Computed values

r²SCAN with a full core hole run on amorphous indium-gallium oxide (1:2 In:Ga), O atom (neighbours Ga at 1.86 Å (which has 4 O), In at 2.06 Å (4 O), In at 2.14 Å (5 O)), defect-free, melt-quenched sample 8, broadened by 1 eV, energy scale aligned to the experimental peak of ZnO (remark: not checked against measurements; a learned potential made the glass) finished: O K-edge XAS peak cross-section (1st of 3 peaks) = 0.94 Mb, O K-edge absorption cross section at the 2nd of 3 peaks = 0.79 Mb, O K-edge XANES peak cross-section (peak 3 of 3) = 0.56 Mb
LAK with a full core hole on r²SCAN geometries run on low-density a-InGaZnO4 (ρ = 4.75 g/cm³), O atom (neighbours Zn at 2.04 Å (which has 4 O), In at 2.11 Å (5 O), In at 2.15 Å (6 O), In at 2.20 Å (5 O)), defect-free, melt-quenched sample 5, broadened by 1 eV, energy scale aligned to the experimental peak of ZnO (remark: not checked against measurements; a learned potential made the glass) finished: O K-edge XAS peak cross-section (1st of 4 peaks) = 0.90 Mb, O K-edge absorption cross section at the 2nd of 4 peaks = 0.74 Mb, O K-edge XANES peak cross-section (peak 3 of 4) = 0.69 Mb, photoabsorption cross-section σ at O K-edge peak 4 of 4 = 0.35 Mb
LAK with a full core hole on r²SCAN geometries run on amorphous indium-zinc oxide (1:2 In:Zn), O atom (neighbours Zn at 1.98 Å (which has 5 O), Zn at 1.98 Å (4 O), In at 2.14 Å (5 O), In at 2.17 Å (5 O)), quench 3, defect-free, rearranged to lower energy, 1 eV broadening, energies calibrated to expt. ZnO peak (remark: not checked against measurements; a learned potential made the glass) finished: O K-edge XAS peak cross-section (1st of 4 peaks) = 1.11 Mb, O K-edge absorption cross section at the 2nd of 4 peaks = 0.64 Mb, O K-edge XANES peak cross-section (peak 3 of 4) = 0.71 Mb, photoabsorption cross-section σ at O K-edge peak 4 of 4 = 0.52 Mb
r²SCAN with half a core hole run on amorphous In-Ga-Zn-O (In:Ga:Zn = 2:3:1), O atom (neighbours In at 2.05 Å (which has 4 O), In at 2.08 Å (5 O), In at 2.11 Å (5 O)), defect-free, melt-quenched sample 7, broadened by 1 eV, energy scale aligned to the experimental peak of ZnO (remark: not checked against measurements; a learned potential made the glass) finished: O K-edge XAS peak cross-section (1st of 3 peaks) = 0.85 Mb, O K-edge absorption cross section at the 2nd of 3 peaks = 1.07 Mb, O K-edge XANES peak cross-section (peak 3 of 3) = 1.16 Mb
LAK with a full core hole on r²SCAN geometries run on amorphous In-Ga-Zn oxide (In:Ga:Zn = 1:2:1), O atom (neighbours Ga at 1.81 Å (which has 4 O), Zn at 1.98 Å (4 O), In at 2.06 Å (5 O)), defect-free, quenched sample 5, 1 eV broadening, energy scale calibrated to ZnO's measured peak (remark: not checked against measurements; a learned potential made the glass) finished: O K-edge XAS peak cross-section (1st of 3 peaks) = 0.79 Mb, O K-edge absorption cross section at the 2nd of 3 peaks = 1.08 Mb, O K-edge XANES peak cross-section (peak 3 of 3) = 0.36 Mb
r²SCAN with a full core hole run on amorphous In-Ga-Zn-O (In:Ga:Zn = 2:1:3), O atom (neighbours Ga at 1.95 Å (which has 5 O), Zn at 2.11 Å (3 O), In at 2.34 Å (5 O), In at 2.36 Å (6 O), In at 2.46 Å (5 O); 2.1 Å from the defect) at an O vacancy (charge 0; the missing O was bonded to 2 In and 1 Zn; nearest metals Zn at 1.3 Å, In at 2.1 Å, In at 2.2 Å, Ga at 2.9 Å and Ga at 3.0 Å), broadened by 1 eV, energy scale aligned to the experimental peak of ZnO (remark: not checked against measurements; a learned potential made the glass) finished: O K-edge XAS peak cross-section (1st of 3 peaks) = 1.06 Mb, O K-edge absorption cross section at the 2nd of 3 peaks = 0.74 Mb, O K-edge XANES peak cross-section (peak 3 of 3) = 0.48 Mb
r²SCAN with a full core hole run on amorphous Ga-Zn oxide (Ga:Zn = 1:5), O atom (neighbours Zn at 1.94 Å (which has 4 O), Zn at 2.01 Å (4 O), Zn at 2.02 Å (4 O), Zn at 2.03 Å (4 O)), defect-free, quenched sample 4, 1 eV broadening, energy scale calibrated to ZnO's measured peak (remark: not checked against measurements; a learned potential made the glass) finished: O K-edge XAS peak cross-section (1st of 3 peaks) = 1.12 Mb, O K-edge absorption cross section at the 2nd of 3 peaks = 0.60 Mb, O K-edge XANES peak cross-section (peak 3 of 3) = 0.57 Mb
LAK with a full core hole on r²SCAN geometries run on amorphous indium-zinc oxide (2:1 In:Zn), O atom (neighbours In at 2.06 Å (which has 5 O), In at 2.09 Å (6 O), In at 2.15 Å (6 O)), defect-free, melt-quenched sample 7, broadened by 1 eV, energy scale aligned to the experimental peak of ZnO (remark: not checked against measurements; a learned potential made the glass) finished: O K-edge XAS peak cross-section (1st of 3 peaks) = 0.98 Mb, O K-edge absorption cross section at the 2nd of 3 peaks = 0.47 Mb, O K-edge XANES peak cross-section (peak 3 of 3) = 0.38 Mb